- USr2Tl2Se6 in C2/m: r2SCAN+rVV10 volume 32.5 Å³/atom
- Bi2Gd2O7 in Fd-3m: DFT (r2SCAN) states at Fermi level with spin-orbit coupling 0.49 per eV per atom
- Ni5Pt2 in C2/m: DFT (r2SCAN) mean Bader basin volume (Ni) 10.3 Å³, mean Bader basin volume (Pt) 16.4 Å³
- GaCo4Sc4 in C2/m: DFT (r2SCAN) energy of formation -0.28 eV/atom
- V5Mn4Co in P4/mmm: DFT (r2SCAN) interband ε2 (3 eV) 24, interband ε2 (5 eV) 9.3
- Ag3MgSr2As4 in P-4m2: DFT (r2SCAN) volume 22.6 Å³/atom
- Pt2MgB in P6222: DFT (r2SCAN) interband ε2 (3 eV) 11, interband ε2 (5 eV) 7.0
- Sn3Sc5 in P63/mcm: DFT (r2SCAN) plasma frequency 1.65 eV, rms Fermi velocity 1.94 ×10⁵ m/s, resistivity times mean free path 37.0 ×10⁻¹⁶ Ω m², lowest plasma frequency 1.64 eV, highest plasma frequency 1.66 eV, resistivity times mean free path along best axis 32.6 ×10⁻¹⁶ Ω m²
- Bi2Ag2Ba in I4/mmm: r2SCAN+rVV10 field gradient Vzz (Ba) 0.58 ×10²¹ V/m², field gradient's asymmetry (Ba) 0.00, quadrupole coupling size (Ba) 3.31 MHz, highest NQR line (Ba) 1.66 MHz, field gradient Vzz (Ag) -1.14 ×10²¹ V/m², field gradient's asymmetry (Ag) 0.00
- Zr3HfSb4 in R3: DFT (r2SCAN) resistivity times mean free path along worst axis 20.2 ×10⁻¹⁶ Ω m²
- BiYO2Se in P21/m: DFT (r2SCAN) hole mass (at 19° from the normal to the ab plane) 0.39 m_e, hole mass (at 19° from a) 1.4 m_e, hole mass (along b) 2.7 m_e
- Ba3SeS2 in C2/c: r2SCAN+rVV10 elastic constant (C44) 34.5 GPa, elastic constant (C55) 34.6 GPa, elastic constant (C66) 26.1 GPa, elastic constant (C15) -12.1 GPa, elastic constant (C25) 11.9 GPa, elastic constant (C35) -0.2 GPa
- ZnMg3Ca in P21/m: DFT (r2SCAN) plasma frequency 4.84 eV, rms Fermi velocity 6.82 ×10⁵ m/s, resistivity times mean free path 15.7 ×10⁻¹⁶ Ω m², lowest plasma frequency 4.02 eV, highest plasma frequency 5.78 eV, resistivity times mean free path along best axis 11.7 ×10⁻¹⁶ Ω m²
- NiNpSi3 in I4mm: DFT (r2SCAN) permittivity at 633 nm (ε1) 7.1, permittivity at 633 nm (ε2) 25
- Pd3Rh3Fe2 in Pmmm: DFT (r2SCAN) resistivity times mean free path along worst axis 10.6 ×10⁻¹⁶ Ω m², spin polarisation of current 33 %
- In2HfSc in P4/mmm: DFT (r2SCAN) energy of formation -0.41 eV/atom
- PdCsH2 in Cmcm: DFT (r2SCAN) bulk modulus 21 GPa
- Ni5In3Ge2 in Cmcm: DFT (r2SCAN) electrons per atom (filled shells, Ge 4s) 1.5, band centre from the Fermi level (filled shells, Ge 4s) -9.23 eV, electrons per atom (filled shells, Ge 4p) 3.0, band centre from the Fermi level (filled shells, Ge 4p) -4.04 eV
- WAgCa2O6 in P21/c: hybrid DFT (HSE06) theoretical band gap 1.53 eV
- Rh2TeSeBr2 in Cm: r2SCAN+rVV10 energy above hull 11 meV/atom, cohesive energy 3.84 eV/atom, density 6.63 g/cm³, formation energy with spin-orbit coupling -0.534 eV/atom
- SrMg14CoO16 in Pmmm: r2SCAN+U mean Bader charge (Sr) 1.46 e, mean Bader charge (Mg) 1.74 e, mean Bader charge (Co) 1.31 e, mean Bader charge (O) -1.70 e
- RhMgKF6 in Imma: hybrid DFT (HSE06) theoretical band gap 3.77 eV
- CaNpF6 in Fm-3m: r2SCAN+U site moments (Np) 2.58 μB
- Al4Au4Ca in P42/nmc: DFT (r2SCAN) electrons per atom (filled shells, Au 5d) 9.6, band centre from the Fermi level (filled shells, Au 5d) -5.56 eV, electrons per atom (filled shells, Al 3p) 2.5, band centre from the Fermi level (filled shells, Al 3p) -3.79 eV